DFT results

crystal  space group  method  result
triclinic Rb<sub>2</sub>VTe<sub>3</sub> (rubidium vanadium telluride)  P-1  r2SCAN+rVV10  m<sub>e</sub>* at 14° from [1−1−1] 2.9 mₑ; electron effective mass at 26° from the b axis 3.6 mₑ; m<sub>e</sub>* at 13° from [1−11] 30 mₑ
Cs2PtPa3O12  R-3m  r²SCAN  electron effective mass in the ab plane 4.0 mₑ; effective electron mass in the c direction 4.1 mₑ
CaTiTeO6  P312  r²SCAN  electron effective mass in the ab plane 0.72 mₑ; effective electron mass in the c direction 3.0 mₑ
rhombohedral K<sub>2</sub>AtCl  R-3m  r2SCAN+rVV10  electron effective mass in the ab plane 0.36 mₑ; effective electron mass in the c direction 0.33 mₑ
trigonal Ag<sub>2</sub>NiTi<sub>2</sub>Se<sub>6</sub> (silver nickel titanium selenide)  P-31m  r²SCAN  electron effective mass in the ab plane 1.2 mₑ; effective electron mass in the c direction 4.8 mₑ
monoclinic K<sub>3</sub>BiPu<sub>2</sub>S<sub>6</sub> (potassium bismuth plutonium sulfide)  C2/m  r2SCAN+rVV10  effective electron mass in the a direction 8.7 mₑ; effective electron mass in the b direction 23 mₑ
triclinic Ba<sub>2</sub>PbO<sub>3</sub> (barium lead oxide)  P-1  r²SCAN  m<sub>e</sub>* at 16° from [1−10] 0.74 mₑ; m<sub>e</sub>* at 15° from [111] 0.96 mₑ; m<sub>e</sub>* at 8° from [01−1] 2.1 mₑ
Rb2SnI2Br4  I4/mmm  r2SCAN+rVV10  electron effective mass in the ab plane 0.35 mₑ; effective electron mass in the c direction 0.25 mₑ
orthorhombic AgCO<sub>2</sub>N<sub>3</sub>  Pbcm  r²SCAN  effective electron mass in the b direction 1.2 mₑ; effective electron mass in the a direction 4.3 mₑ; effective electron mass in the c direction 8.4 mₑ
monoclinic Ga<sub>2</sub>CdBr<sub>2</sub>Cl<sub>2</sub>  C2/m  r2SCAN+rVV10  effective electron mass in the b direction 0.44 mₑ; electron mass 5° off the a-axis 0.47 mₑ; electron m* at 5° relative to the a–b plane normal 0.78 mₑ
triclinic diantimony trisulfide  P-1  r2SCAN+rVV10  effective mass m<sub>n</sub>* for electrons 3° away from the c axis 0.28 mₑ; m<sub>e</sub>* at 17° from [110] 0.76 mₑ; m<sub>n</sub>* at 25° to the bc-plane normal 2.8 mₑ
orthorhombic CsIrTaO<sub>6</sub> (cesium iridium tantalum oxide)  Imma  r²SCAN  effective electron mass in the a direction 0.62 mₑ; effective electron mass in the c direction 3.4 mₑ; effective electron mass in the b direction 6.9 mₑ
orthorhombic Na<sub>2</sub>PH  Cmcm  r²SCAN  effective electron mass in the a direction 0.27 mₑ; effective electron mass in the c direction 0.28 mₑ; effective electron mass in the b direction 0.59 mₑ
orthorhombic Ca<sub>2</sub>LaTaN<sub>4</sub> (calcium lanthanum tantalum nitride)  Pmn2<sub>1</sub>  r²SCAN  effective electron mass in the c direction 0.59 mₑ; effective electron mass in the a direction 1.8 mₑ; effective electron mass in the b direction 1.8 mₑ
rhombohedral HgHfS<sub>2</sub> (mercury hafnium sulfide)  R3m  r2SCAN+rVV10  electron effective mass in the ab plane 0.31 mₑ; effective electron mass in the c direction 0.94 mₑ
C32H30N4O10  P-1  r2SCAN+rVV10  m<sub>e</sub>* at 8° from [1−10] 1.9 mₑ; m<sub>e</sub>* at 6° from [110] 9.1 mₑ
monoclinic Mg<sub>3</sub>Si<sub>4</sub>O<sub>12</sub>  Cc  r2SCAN+rVV10  electron mass 6° off the a-axis 4.4 mₑ; effective electron mass in the b direction 7.1 mₑ; electron m* at 6° relative to the a–b plane normal 16 mₑ
tetragonal K<sub>2</sub>PaMoO<sub>6</sub> (potassium protactinium molybdenum oxide)  I4/mmm  r²SCAN  electron effective mass in the ab plane 1.6 mₑ; effective electron mass in the c direction 0.98 mₑ
monoclinic Ir<sub>3</sub>Ba<sub>2</sub>SbO<sub>12</sub>  C2  r²SCAN  electron mass 5° off the a-axis 1.0 mₑ; effective electron mass in the b direction 1.6 mₑ; electron m* at 5° relative to the a–b plane normal 2.3 mₑ
NaCuNi2F8  Cmmm  r2SCAN+U  effective electron mass in the b direction 0.81 mₑ; effective electron mass in the a direction 4.8 mₑ
SrSnS3  Pnma  r²SCAN  effective electron mass in the b direction 0.33 mₑ; effective electron mass in the c direction 1.2 mₑ; effective electron mass in the a direction 1.5 mₑ
triclinic RbBi<sub>2</sub>Br<sub>7</sub> (rubidium bismuth bromide)  P-1  r2SCAN+rVV10  m<sub>e</sub>* at 13° from [10−1] 0.89 mₑ; m<sub>e</sub>* at 21° from [101] 1.9 mₑ; conduction-band effective mass 14° off the ac-plane normal 5.9 mₑ
hexagonal yttrium orthoscandate  P6<sub>3</sub>cm  r²SCAN  electron effective mass in the ab plane 0.66 mₑ
trigonal LGS  P3  r²SCAN  electron effective mass in the ab plane 0.46 mₑ; effective electron mass in the c direction 0.44 mₑ